Relaxed structures from a DFT study of the gas-phase ligand exchange AlH(CH3)2 + BBr3 → AlH(CH3)Br + BBr2CH3

They can include metastable forms and fragments. Learned potentials proposed many of the starting structures.

A free molecule (1 Al, 1 Br, 1 C and 4 H atoms, singlet), relaxed in ωB97X-D3(BJ):
7
pbc="F F F"
Al -0.539 0.159 0.829
Br 0.778 0.807 2.546
C 0.316 -0.205 -0.869
H 1.109 -0.964 -0.751
H 0.81 0.704 -1.253
H -0.39 -0.56 -1.636
H -2.083 0.059 1.134

The products' complex (1 Al, 1 B, 3 Br, 2 C and 7 H atoms, singlet), relaxed in ωB97X-D3(BJ):
14
pbc="F F F"
Al 1.148 -0.26 -0.609
C 0.805 -0.964 -2.364
H -0.199 -0.672 -2.708
H 0.872 -2.064 -2.373
H 1.542 -0.579 -3.088
C -0.953 0.742 2.204
H -1.568 -0.036 2.686
H -1.433 1.712 2.4
H 0.038 0.738 2.683
H -0.24 -0.619 0.425
Br -2.492 0.426 -0.427
B -0.868 0.455 0.663
Br 0.497 1.966 -0.229
Br 2.849 -0.846 0.739

The reactants' complex (1 Al, 1 B, 3 Br, 2 C and 7 H atoms, singlet), relaxed in ωB97X-D3(BJ):
14
pbc="F F F"
Al 0.104 0.311 -0.355
C 1.911 0.91 -0.021
H 2.513 0.103 0.428
H 1.938 1.778 0.658
H 2.407 1.21 -0.96
C -1.554 1.229 -0.73
H -1.691 2.111 -0.083
H -1.583 1.581 -1.776
H -2.415 0.558 -0.582
H -0.286 -0.683 1.115
Br -2.173 -2.497 1.069
B -0.343 -1.889 0.799
Br 1.081 -2.826 1.74
Br 0.091 -1.895 -1.301
